Relaxed structures from a DFT study of interstitial O in amorphous Ga-Zn oxide (Ga:Zn = 2:1)

They can include metastable forms and reference structures, such as a clean host or a free molecule. Learned potentials proposed many of the starting structures, and made any amorphous part.

A periodic cell (Ga48O97Zn24), relaxed in r2SCAN:
169
Lattice="12.7984 0 0 0 12.7984 0 0 0 12.7984" pbc="T T T"
Ga 8.219 3.199 0.074
O 0.466 0.469 0.157
Ga 12.568 4.719 0.176
O 7.744 9.218 0.158
O 10.328 1.463 0.406
O 6.606 4.204 0.476
O 5.392 11.014 0.797
Ga 9.64 12.551 0.798
O 9.025 6.554 0.942
Zn 12.565 7.922 0.858
O 9.719 4.051 0.984
Ga 4.578 7.529 1.065
Ga 3.511 1.499 1.159
Zn 3.026 4.646 1.241
O 7.783 12.636 1.172
O 5.331 1.48 1.31
O 12.349 3.109 1.262
Zn 7.199 5.915 1.259
Zn 9.122 8.48 1.363
Ga 6.606 9.871 1.485
O 12.091 6.007 1.57
O 2.775 12.677 1.564
O 10.979 8.917 1.713
Ga 10.624 2.672 1.788
O 2.456 2.841 1.757
Ga 6.036 3.075 1.9
Zn 0.901 12.536 2.01
O 7.792 2.616 2.12
O 3.866 6.185 2.079
Zn 10.274 5.564 2.167
Zn 4.071 11.463 2.188
O 10.678 12.122 2.233
O 1.087 7.829 2.313
O 5.676 8.456 2.273
O 0.501 10.698 2.526
Ga 11.449 10.543 2.559
Ga 0.868 2.799 2.659
O 7.66 10.53 2.851
Ga 7.152 12.319 2.897
O 4.787 3.794 3.028
O 3.441 9.812 2.995
O 0.304 1.15 3.115
O 6.707 5.799 3.081
Ga 1.655 9.363 3.12
Ga 0.468 6.282 3.18
O 5.376 12.269 3.421
O 10.308 2.276 3.518
O 0.527 4.401 3.471
O 8.665 8.056 3.48
Ga 4.917 5.723 3.608
Zn 10.588 8.152 3.68
Ga 8.472 2.327 3.802
Ga 4.79 8.952 3.936
O 9.624 5.375 3.98
O 8.059 0.523 4.089
Zn 11.572 0.967 4.23
Ga 8.049 6.375 4.168
O 11.872 6.941 4.285
O 10.941 9.939 4.251
Zn 7.783 9.5 4.559
Ga 4.084 3.235 4.703
O 4.536 7.307 4.657
O 2.279 2.966 4.819
O 1.598 6.232 4.763
O 1.716 9.216 4.958
O 2.749 12.511 4.968
Ga 4.574 12.776 4.975
O 7.747 3.353 5.08
O 5.897 9.844 5.07
O 5.101 1.789 5.215
Ga 1.16 4.461 5.333
O 4.499 4.92 5.319
Ga 10.958 5.674 5.262
Zn 1.809 1.238 5.746
O 10.598 12.368 5.68
Zn 8.593 12.454 5.692
O 12.707 1.452 5.809
O 7.403 6.792 5.77
Zn 2.009 10.95 5.793
O 12.103 4.454 5.941
Ga 1.485 7.686 5.887
Ga 11.196 10.588 5.907
Ga 6.748 2.394 6.207
Ga 4.3 6.48 6.341
O 8.059 10.643 6.296
O 0.098 10.858 6.472
O 5.099 12.246 6.649
O 10.18 6.653 6.662
Ga 6.086 10.682 6.801
Ga 11.623 0.535 6.924
O 7.722 0.938 6.873
O 1.817 4.61 7.122
O 2.822 7.254 7.121
Ga 8.389 6.419 7.211
O 0.19 7.555 7.219
O 10.417 9.608 7.28
Zn 11.499 3.441 7.405
O 2.763 1.656 7.512
O 10.468 1.851 7.454
Zn 4.681 1.23 7.615
O 5.71 2.962 7.572
Ga 11.253 7.944 7.552
O 5.056 9.274 7.697
O 5.432 6.362 7.797
O 2.391 10.754 7.754
Ga 8.946 1.166 8.212
Ga 2.051 3.183 8.196
Zn 1.472 6.254 8.195
Ga 8.729 10.667 8.175
O 8.063 4.983 8.276
O 7.958 7.891 8.336
Ga 0.62 10.995 8.252
O 12.612 12.688 8.302
Zn 6.051 4.632 8.467
Ga 6.076 7.935 8.505
O 6.889 11.146 8.5
O 9.605 12.27 8.657
O 0.236 2.836 8.768
Ga 3.622 9.89 8.762
O 10.765 4.328 9.055
O 10.945 7.578 9.325
O 8.359 2.324 9.445
O 5.249 0.928 9.524
Ga 9.003 4.042 9.546
Ga 0.195 1.138 9.564
Ga 9.252 8.122 9.722
O 0.116 10.309 9.817
Ga 5.859 11.951 9.827
O 2.777 3.394 9.885
O 0.75 5.609 9.875
O 2.68 8.706 9.932
O 9.014 9.911 9.891
Ga 12.304 4.212 10.018
Zn 3.484 1.59 10.139
O 4.415 10.858 10.107
O 1.771 0.559 10.244
Zn 6.567 2.276 10.262
O 6.074 4.155 10.333
O 5.697 8.107 10.29
Zn 10.478 12.142 10.404
Zn 12.344 7.08 10.621
O 11.57 0.906 10.677
O 3.844 5.963 10.868
Ga 3.954 7.755 10.904
Ga 1.284 9.573 10.997
O 8.709 7.146 11.135
Ga 2.573 4.657 11.242
O 6.88 11.952 11.343
O 8.822 4.306 11.382
O 12.551 3.302 11.577
Zn 8.253 10.645 11.568
Zn 6.989 7.824 11.698
Ga 5.353 4.889 11.823
O 11.418 5.712 11.753
O 0.339 8.278 11.878
Ga 1.824 12.623 11.938
O 7.301 1.837 12.043
O 2.166 10.848 12.021
O 4.585 12.795 12.027
O 3.488 0.984 12.08
Ga 9.615 5.815 12.083
Zn 4.167 10.616 12.086
O 9.876 11.538 12.104
Ga 12.009 1.664 12.327
O 3.925 3.906 12.456
O 3.892 8.588 12.554
O 1.545 5.141 12.723
Ga 6.4 0.367 12.764
O 5.865 6.603 12.757

A periodic cell (Ga48O97Zn24), relaxed in HSE06:
169
Lattice="12.7984 0 0 0 12.7984 0 0 0 12.7984" pbc="T T T"
Ga 8.212 3.212 0.065
O 0.48 0.485 0.158
Ga 12.56 4.723 0.167
O 7.735 9.218 0.164
O 10.342 1.444 0.403
O 6.604 4.202 0.477
O 5.377 11.002 0.805
Ga 9.635 12.541 0.785
O 9.02 6.545 0.933
Zn 12.568 7.924 0.862
O 9.708 4.032 0.98
Ga 4.582 7.521 1.063
Ga 3.511 1.488 1.162
Zn 3.025 4.643 1.236
O 7.778 12.633 1.169
O 5.328 1.485 1.301
O 12.337 3.115 1.255
Zn 7.195 5.907 1.262
Zn 9.12 8.472 1.362
Ga 6.595 9.869 1.484
O 12.094 6 1.568
O 2.777 12.679 1.584
O 10.976 8.913 1.715
Ga 10.616 2.657 1.773
O 2.466 2.835 1.756
Ga 6.035 3.071 1.897
Zn 0.9 12.54 2.014
O 7.784 2.615 2.121
O 3.873 6.179 2.076
Zn 10.273 5.551 2.151
Zn 4.072 11.46 2.204
O 10.667 12.093 2.204
O 1.085 7.829 2.322
O 5.663 8.458 2.27
O 0.503 10.694 2.514
Ga 0.865 2.807 2.627
Ga 11.455 10.537 2.551
O 7.636 10.528 2.852
Ga 7.148 12.316 2.892
O 4.799 3.794 3.033
O 3.435 9.811 3.017
O 0.307 1.169 3.11
O 6.706 5.814 3.084
Ga 1.65 9.364 3.124
Ga 0.462 6.282 3.18
O 5.378 12.281 3.426
O 10.302 2.272 3.503
O 0.564 4.404 3.454
O 8.668 8.059 3.486
Ga 4.92 5.724 3.606
Zn 10.592 8.168 3.687
Ga 8.469 2.313 3.793
Ga 4.788 8.948 3.937
O 9.624 5.381 3.97
O 8.062 0.513 4.081
Ga 8.055 6.378 4.164
Zn 11.6 1.037 4.26
O 11.858 6.927 4.273
O 10.976 9.945 4.251
Zn 7.766 9.5 4.561
Ga 4.092 3.241 4.702
O 4.536 7.305 4.655
O 2.294 2.975 4.842
O 1.58 6.233 4.766
O 1.698 9.219 4.96
O 2.758 12.513 4.99
Ga 4.577 12.786 4.976
O 7.758 3.336 5.074
O 5.886 9.835 5.08
O 5.103 1.796 5.215
Ga 1.162 4.46 5.326
O 4.495 4.927 5.311
Ga 10.954 5.665 5.253
O 10.603 12.356 5.702
Zn 8.605 12.457 5.69
Zn 1.829 1.25 5.761
O 12.719 1.438 5.835
O 7.419 6.781 5.768
Zn 2.012 10.946 5.808
O 12.095 4.432 5.912
Ga 1.483 7.686 5.884
Ga 11.209 10.584 5.91
Ga 6.757 2.39 6.201
Ga 4.297 6.48 6.335
O 8.047 10.65 6.311
O 0.102 10.871 6.488
O 5.11 12.256 6.642
O 10.185 6.632 6.662
Ga 6.081 10.689 6.806
Ga 11.63 0.515 6.936
O 7.741 0.949 6.867
O 1.796 4.605 7.125
O 2.819 7.247 7.108
Ga 8.395 6.41 7.209
O 0.183 7.553 7.205
O 10.421 9.591 7.256
Zn 11.507 3.435 7.401
O 2.771 1.669 7.535
O 10.484 1.838 7.458
Ga 11.248 7.936 7.543
Zn 4.689 1.237 7.621
O 5.726 2.959 7.564
O 5.064 9.283 7.715
O 5.428 6.363 7.787
O 2.397 10.752 7.768
Ga 8.956 1.173 8.207
Ga 2.049 3.192 8.204
Zn 1.451 6.252 8.179
Ga 8.702 10.692 8.181
O 8.072 4.981 8.277
O 7.95 7.87 8.336
Ga 0.629 10.994 8.261
O 12.615 12.682 8.318
Zn 6.061 4.632 8.463
Ga 6.073 7.928 8.501
O 6.873 11.175 8.502
O 9.596 12.276 8.664
O 0.241 2.833 8.775
Ga 3.629 9.895 8.776
O 10.771 4.317 9.054
O 10.936 7.589 9.315
O 8.371 2.327 9.44
O 5.242 0.937 9.535
Ga 9.012 4.041 9.544
Ga 0.2 1.14 9.566
Ga 9.245 8.127 9.706
O 0.13 10.303 9.819
Ga 5.851 11.964 9.839
O 2.765 3.401 9.893
O 0.726 5.616 9.863
O 2.691 8.713 9.943
O 8.982 9.907 9.873
Ga 12.308 4.208 10.013
O 4.42 10.861 10.116
Zn 3.475 1.597 10.15
O 1.769 0.568 10.257
Zn 6.579 2.282 10.259
O 6.068 4.158 10.333
O 5.694 8.096 10.284
Zn 10.485 12.151 10.403
Zn 12.33 7.082 10.62
O 11.587 0.902 10.682
O 3.843 5.965 10.876
Ga 3.958 7.752 10.905
Ga 1.286 9.568 11.003
O 8.714 7.166 11.132
Ga 2.585 4.654 11.251
O 6.875 11.961 11.348
O 8.818 4.321 11.375
O 12.528 3.307 11.576
Zn 8.245 10.647 11.563
Zn 6.986 7.822 11.696
Ga 5.354 4.891 11.821
O 11.407 5.722 11.762
O 0.333 8.28 11.876
Ga 1.822 12.621 11.938
O 4.58 0.007 12.037
O 7.306 1.844 12.045
O 2.16 10.851 12.02
O 3.497 0.958 12.089
Ga 9.607 5.829 12.07
Zn 4.16 10.611 12.091
O 9.866 11.538 12.089
Ga 12.014 1.664 12.325
O 3.931 3.913 12.454
O 3.896 8.574 12.555
O 1.54 5.122 12.715
Ga 6.404 0.376 12.761
O 5.867 6.598 12.755

A periodic cell (Ga48O97Zn24, charge -1, net moment 1 μB), relaxed in r2SCAN:
169
Lattice="12.7984 0 0 0 12.7984 0 0 0 12.7984" pbc="T T T"
O 0.235 0.274 0.135
Ga 8.254 3.148 0.092
O 7.734 9.239 0.146
Ga 12.592 4.694 0.186
O 10.271 1.5 0.386
O 6.668 4.212 0.471
O 5.364 11.087 0.769
Ga 9.594 12.57 0.769
Zn 12.571 7.91 0.863
O 9.729 4.054 1.03
O 9.054 6.566 0.959
Ga 3.419 1.538 1.08
Ga 4.588 7.542 1.056
O 7.735 12.628 1.127
O 5.254 1.47 1.267
O 12.389 3.101 1.299
Zn 3.045 4.648 1.296
Zn 7.238 5.906 1.274
Zn 9.098 8.495 1.379
Ga 6.573 9.919 1.442
O 2.718 12.687 1.539
O 12.133 5.998 1.591
O 10.973 8.914 1.712
Ga 10.664 2.672 1.792
Ga 6.007 3.045 1.827
O 2.524 2.89 1.956
Zn 0.842 12.548 1.985
O 7.765 2.567 2.086
O 3.881 6.214 2.094
Zn 10.308 5.568 2.18
Zn 4.029 11.51 2.177
O 10.62 12.117 2.204
O 1.09 7.833 2.33
O 5.669 8.501 2.253
Ga 11.421 10.556 2.542
O 0.472 10.706 2.554
Ga 0.886 2.817 2.735
O 7.646 10.542 2.812
Ga 7.132 12.334 2.862
O 4.861 3.824 3.026
O 3.433 9.838 2.988
O 0.297 1.154 3.14
O 6.735 5.856 3.089
Ga 1.648 9.379 3.119
Ga 0.481 6.282 3.209
O 5.364 12.268 3.411
O 10.296 2.27 3.513
O 0.462 4.406 3.546
O 8.681 8.073 3.489
Ga 4.951 5.739 3.608
Zn 10.61 8.159 3.677
Ga 8.454 2.32 3.769
Ga 4.784 8.969 3.919
O 9.66 5.4 4.001
O 8.05 0.516 4.065
Ga 8.079 6.393 4.185
O 10.905 9.961 4.241
Zn 11.569 0.996 4.26
O 11.898 6.97 4.317
Zn 7.796 9.536 4.525
Ga 4.077 3.242 4.65
O 4.558 7.324 4.661
O 2.272 2.981 4.822
O 1.62 6.23 4.787
O 7.741 3.349 5.05
O 1.742 9.211 4.956
O 5.906 9.848 5.049
O 2.744 12.514 4.955
Ga 4.569 12.783 4.968
O 5.092 1.797 5.182
O 4.486 4.926 5.298
Ga 10.989 5.695 5.291
Ga 1.177 4.467 5.385
Zn 1.802 1.244 5.737
O 10.604 12.379 5.67
Zn 8.591 12.461 5.671
O 12.697 1.48 5.84
O 7.415 6.758 5.79
Zn 2.015 10.954 5.783
Ga 1.494 7.695 5.901
Ga 11.2 10.597 5.895
O 12.13 4.496 6.015
Ga 6.728 2.4 6.175
Ga 4.3 6.475 6.335
O 8.076 10.645 6.259
O 0.106 10.833 6.457
O 5.106 12.242 6.633
O 10.191 6.675 6.676
O 7.713 0.949 6.846
Ga 6.089 10.675 6.775
Ga 11.609 0.537 6.937
O 2.828 7.247 7.131
O 1.863 4.577 7.168
Ga 8.409 6.408 7.228
O 0.197 7.561 7.225
O 10.421 9.623 7.28
O 10.449 1.858 7.433
Zn 11.532 3.413 7.428
O 2.759 1.638 7.46
O 5.7 2.986 7.538
Zn 4.653 1.252 7.629
Ga 11.266 7.961 7.575
O 5.06 9.26 7.68
O 2.397 10.723 7.732
O 5.436 6.35 7.79
Ga 8.753 10.646 8.145
Ga 8.927 1.171 8.191
Zn 1.476 6.232 8.199
Ga 0.632 10.975 8.246
Ga 2.125 3.143 8.251
O 8.09 4.976 8.297
O 7.961 7.883 8.342
O 12.581 12.646 8.294
Zn 6.069 4.625 8.468
Ga 6.076 7.926 8.496
O 6.912 11.113 8.462
O 9.594 12.272 8.625
O 0.292 2.792 8.798
Ga 3.625 9.872 8.753
O 10.787 4.292 9.072
O 10.943 7.574 9.337
O 8.364 2.312 9.45
O 5.308 0.926 9.46
Ga 0.28 1.067 9.557
Ga 9.026 4.022 9.566
Ga 9.25 8.11 9.735
O 0.705 5.605 9.849
O 0.112 10.222 9.774
Ga 5.885 11.95 9.768
O 2.872 3.292 9.928
O 2.691 8.703 9.939
O 9.025 9.902 9.877
Ga 12.338 4.163 10.016
O 4.449 10.849 10.069
O 1.807 0.316 10.154
Zn 6.569 2.274 10.272
O 6.113 4.169 10.339
O 5.697 8.075 10.281
Zn 3.571 1.4 10.414
Zn 10.479 12.168 10.367
O 11.577 0.927 10.605
Zn 12.358 7.067 10.629
O 3.857 5.934 10.899
Ga 3.95 7.735 10.913
Ga 1.288 9.59 11.008
O 8.708 7.127 11.145
Ga 2.686 4.522 11.306
O 6.883 11.946 11.298
O 8.87 4.275 11.406
Zn 8.256 10.649 11.541
O 12.492 3.285 11.606
Zn 6.99 7.838 11.693
Ga 5.42 4.916 11.838
O 11.435 5.739 11.807
O 4.557 0.09 11.86
O 0.353 8.277 11.886
Zn 4.138 10.733 12.042
O 2.149 10.868 12.036
Ga 1.776 12.673 11.994
O 7.271 1.825 12.052
Ga 9.63 5.805 12.105
O 9.859 11.577 12.065
O 2.736 1.491 12.197
Ga 11.961 1.618 12.29
O 3.923 8.606 12.543
O 4.037 3.933 12.552
Ga 6.301 0.344 12.72
O 1.584 5.053 12.72
O 5.901 6.615 12.776

A periodic cell (Ga48O97Zn24, charge -1, net moment 1 μB), relaxed in HSE06:
169
Lattice="12.7984 0 0 0 12.7984 0 0 0 12.7984" pbc="T T T"
O 0.254 0.286 0.128
Ga 8.244 3.171 0.091
Ga 12.586 4.699 0.178
O 7.73 9.236 0.153
O 10.295 1.478 0.39
O 6.657 4.211 0.474
O 5.354 11.059 0.783
Ga 9.602 12.559 0.763
Zn 12.576 7.914 0.867
O 9.723 4.036 1.023
O 9.045 6.556 0.951
Ga 3.427 1.522 1.086
Ga 4.589 7.531 1.059
O 7.742 12.626 1.132
O 5.263 1.475 1.261
O 12.379 3.111 1.289
Zn 3.042 4.643 1.285
Zn 7.227 5.902 1.276
Zn 9.102 8.486 1.376
Ga 6.568 9.906 1.449
O 12.131 5.994 1.587
O 2.735 12.695 1.596
O 10.971 8.911 1.715
Ga 10.661 2.659 1.781
Ga 6.007 3.044 1.832
O 2.531 2.884 1.944
Zn 0.854 12.547 1.981
O 7.762 2.575 2.088
O 3.886 6.203 2.091
Zn 10.304 5.555 2.165
Zn 4.04 11.499 2.198
O 10.613 12.087 2.19
O 1.088 7.831 2.338
O 5.66 8.492 2.255
Ga 11.434 10.547 2.541
O 0.48 10.697 2.538
Ga 0.887 2.821 2.702
O 7.629 10.537 2.819
Ga 7.135 12.327 2.864
O 4.867 3.821 3.032
O 3.431 9.828 3.01
O 0.291 1.168 3.117
O 6.731 5.863 3.092
Ga 1.647 9.376 3.124
Ga 0.47 6.281 3.206
O 5.375 12.274 3.423
O 10.294 2.267 3.5
O 0.492 4.407 3.526
O 8.682 8.074 3.496
Ga 4.95 5.736 3.608
Zn 10.609 8.173 3.685
Ga 8.456 2.31 3.761
Ga 4.785 8.958 3.924
O 9.656 5.405 3.99
O 8.058 0.509 4.058
Ga 8.08 6.393 4.18
O 10.947 9.962 4.246
Zn 11.589 1.037 4.269
O 11.88 6.955 4.303
Zn 7.778 9.531 4.532
Ga 4.081 3.245 4.652
O 4.554 7.317 4.66
O 2.282 2.987 4.832
O 1.598 6.231 4.787
O 7.752 3.333 5.044
O 1.721 9.213 4.959
O 2.754 12.511 4.981
Ga 4.572 12.79 4.971
O 5.896 9.834 5.064
O 5.093 1.802 5.185
O 4.48 4.928 5.294
Ga 10.98 5.686 5.28
Ga 1.171 4.465 5.371
Zn 1.821 1.253 5.744
O 10.607 12.366 5.686
Zn 8.601 12.463 5.67
O 12.709 1.455 5.844
O 7.429 6.75 5.787
Zn 2.018 10.947 5.802
Ga 1.489 7.693 5.896
Ga 11.213 10.593 5.904
O 12.115 4.471 5.982
Ga 6.736 2.395 6.169
Ga 4.295 6.473 6.331
O 8.064 10.651 6.274
O 0.109 10.84 6.48
O 5.117 12.252 6.629
O 10.193 6.656 6.676
O 7.731 0.959 6.841
Ga 6.085 10.682 6.782
Ga 11.614 0.525 6.936
O 2.821 7.238 7.117
O 1.835 4.574 7.163
Ga 8.411 6.404 7.227
O 0.186 7.558 7.21
O 10.419 9.608 7.262
O 10.461 1.85 7.432
Zn 11.527 3.418 7.426
O 2.767 1.656 7.473
O 5.716 2.984 7.53
Zn 4.662 1.26 7.632
Ga 11.258 7.954 7.565
O 5.066 9.272 7.701
O 5.432 6.353 7.782
O 2.401 10.729 7.754
Ga 8.937 1.177 8.187
Ga 2.113 3.153 8.25
Zn 1.451 6.228 8.182
Ga 8.732 10.669 8.15
O 8.094 4.978 8.3
O 7.952 7.866 8.344
Ga 0.64 10.984 8.261
O 12.572 12.645 8.304
Zn 6.075 4.626 8.464
Ga 6.071 7.921 8.496
O 6.899 11.139 8.466
O 9.584 12.278 8.634
O 0.286 2.797 8.798
Ga 3.632 9.885 8.772
O 10.786 4.286 9.074
O 10.935 7.587 9.328
O 8.373 2.317 9.442
O 5.297 0.935 9.474
Ga 0.267 1.078 9.55
Ga 9.027 4.025 9.566
Ga 9.243 8.118 9.72
O 0.681 5.613 9.838
O 0.126 10.232 9.785
Ga 5.881 11.963 9.783
O 2.847 3.311 9.927
O 8.998 9.902 9.862
Ga 12.336 4.165 10.015
O 2.701 8.715 9.952
O 1.795 0.339 10.146
O 4.456 10.855 10.084
Zn 6.58 2.278 10.271
O 6.104 4.169 10.338
O 5.693 8.069 10.279
Zn 3.553 1.424 10.399
Zn 10.485 12.175 10.37
O 11.584 0.93 10.612
Zn 12.345 7.072 10.63
O 3.854 5.938 10.899
Ga 3.952 7.734 10.915
Ga 1.291 9.59 11.016
O 8.715 7.151 11.144
Ga 2.686 4.532 11.305
O 6.886 11.958 11.304
O 8.859 4.296 11.4
Zn 8.252 10.652 11.542
O 12.479 3.291 11.603
Zn 6.987 7.834 11.693
Ga 5.415 4.917 11.834
O 11.425 5.745 11.812
O 4.601 0.084 11.869
O 0.347 8.283 11.886
O 2.149 10.877 12.031
Ga 1.771 12.675 11.969
O 7.293 1.837 12.052
Ga 9.623 5.821 12.091
Zn 4.135 10.713 12.056
O 9.857 11.573 12.058
O 2.78 1.438 12.198
Ga 11.97 1.621 12.291
O 4.032 3.94 12.54
O 3.916 8.584 12.549
Ga 6.333 0.363 12.725
O 1.577 5.048 12.71
O 5.898 6.61 12.772

A periodic cell (Ga48O97Zn24, charge -1, net moment 1 μB), relaxed in r2SCAN:
169
Lattice="12.7984 0 0 0 12.7984 0 0 0 12.7984" pbc="T T T"
Ga 6.53 0.441 0.037
O 0.497 0.413 0.109
Ga 8.218 3.282 0.073
Ga 12.544 4.728 0.134
O 7.643 9.288 0.177
O 10.404 1.442 0.399
O 6.582 4.195 0.454
Zn 12.423 7.853 0.768
O 5.262 11.153 0.794
Ga 9.667 12.581 0.796
O 8.926 6.549 0.938
Ga 3.454 1.345 1.041
O 9.722 4.003 0.983
O 5.321 1.456 1.129
O 12.393 3.074 1.184
Zn 3.062 4.636 1.209
Zn 6.993 6.014 1.187
O 7.832 12.645 1.214
Ga 4.005 7.988 1.45
Zn 8.983 8.475 1.401
O 11.98 5.938 1.547
Ga 6.493 9.976 1.478
O 2.488 2.791 1.665
O 10.879 8.902 1.695
Ga 10.684 2.655 1.775
Ga 5.982 3.054 1.825
O 2.775 12.684 1.884
Zn 0.875 12.483 1.965
O 7.726 2.601 2.129
Zn 10.158 5.531 2.14
O 3.795 6.266 2.073
O 0.944 7.711 2.203
O 3.056 9.479 2.157
O 10.591 12.132 2.28
O 5.576 8.608 2.366
Zn 4.01 11.362 2.382
O 0.337 10.684 2.532
Ga 0.931 2.746 2.614
Ga 11.305 10.53 2.567
O 7.638 10.544 2.839
O 4.741 3.827 2.93
O 0.228 1.135 3.027
O 6.662 5.862 3.038
Ga 1.441 9.273 2.998
Ga 7.215 12.351 2.951
Ga 0.394 6.185 3.118
O 0.453 4.321 3.43
O 5.451 12.349 3.431
O 10.31 2.335 3.508
O 8.661 8.046 3.48
Ga 4.878 5.774 3.557
Zn 10.598 8.107 3.626
Ga 8.471 2.392 3.787
O 9.581 5.375 3.973
O 8.143 0.571 4.103
O 3.769 10.303 4.127
Zn 11.565 0.999 4.215
Ga 8.003 6.376 4.154
Ga 5.06 8.995 4.179
O 11.866 6.918 4.266
O 10.7 9.938 4.262
Ga 4.071 3.243 4.614
Zn 8.077 9.62 4.575
O 2.269 2.961 4.719
O 1.586 6.162 4.672
O 4.562 7.33 4.673
O 1.473 9.14 4.817
Ga 4.588 0.02 4.972
O 2.772 12.585 5.039
O 5.128 1.842 5.148
O 7.753 3.393 5.088
O 4.479 4.924 5.249
Ga 10.919 5.678 5.244
Ga 1.137 4.418 5.29
O 6.277 9.719 5.287
Zn 2.162 10.835 5.623
O 10.675 12.407 5.626
Zn 1.813 1.264 5.746
Zn 8.683 12.569 5.724
O 12.722 1.562 5.787
O 7.347 6.678 5.771
Ga 1.447 7.62 5.785
O 12.092 4.488 5.921
Ga 11.249 10.605 5.864
Ga 6.721 2.424 6.181
Ga 4.301 6.453 6.318
O 0.171 10.929 6.332
O 8.217 10.797 6.403
O 10.156 6.695 6.619
O 5.178 12.304 6.644
Ga 11.678 0.573 6.878
O 7.734 1.009 6.885
Ga 6.18 10.758 6.862
O 2.799 7.238 7.026
O 1.816 4.574 7.087
Ga 8.382 6.44 7.197
O 0.184 7.497 7.156
O 10.53 9.649 7.279
O 10.485 1.864 7.403
Zn 11.517 3.447 7.364
O 2.794 1.684 7.457
Ga 11.273 7.959 7.516
O 5.703 2.969 7.572
Zn 4.671 1.249 7.699
O 5.074 9.366 7.73
O 2.447 10.708 7.651
O 5.408 6.384 7.794
Zn 1.483 6.241 8.139
Ga 0.676 10.99 8.121
Ga 8.965 1.248 8.206
Ga 2.086 3.169 8.198
Ga 8.766 10.786 8.229
O 8.063 5.032 8.297
O 7.945 7.929 8.3
O 12.603 12.663 8.258
Zn 6.053 4.65 8.451
Ga 6.059 7.972 8.473
O 6.902 11.235 8.576
O 0.244 2.822 8.719
O 9.612 12.372 8.718
Ga 3.629 9.94 8.797
O 10.78 4.342 9.022
O 10.908 7.58 9.274
Ga 0.208 1.119 9.513
O 8.399 2.384 9.461
O 5.239 0.98 9.629
Ga 9.024 4.106 9.556
Ga 9.238 8.183 9.678
O 0.174 10.235 9.66
O 0.742 5.616 9.827
O 2.744 3.381 9.909
Ga 12.337 4.188 9.947
O 2.734 8.715 9.943
O 8.996 9.969 9.899
Ga 5.82 12.003 9.859
O 1.79 0.543 10.132
O 4.338 10.981 10.172
Zn 6.609 2.302 10.276
O 6.063 4.143 10.298
O 5.694 8.199 10.25
Zn 3.497 1.658 10.431
Zn 10.455 12.256 10.454
Zn 12.307 7.066 10.553
O 11.615 0.951 10.674
O 3.804 5.968 10.711
Ga 4.009 7.731 10.931
Ga 1.264 9.533 10.926
Ga 2.552 4.705 11.219
O 8.727 7.292 11.152
O 8.8 4.407 11.376
O 6.754 12.011 11.438
O 12.552 3.343 11.534
Zn 8.189 10.681 11.582
Zn 6.949 7.863 11.693
Ga 5.351 4.946 11.757
O 11.382 5.778 11.759
O 0.268 8.278 11.818
Ga 1.834 12.594 11.815
O 7.431 1.849 12.029
O 2.08 10.802 12
O 3.445 0.701 12.116
Ga 9.578 5.924 12.067
Zn 4.056 10.584 12.136
O 9.819 11.57 12.093
Ga 12.095 1.69 12.338
O 3.923 3.955 12.39
O 3.937 8.607 12.537
O 5.851 6.576 12.563
O 1.528 5.175 12.713
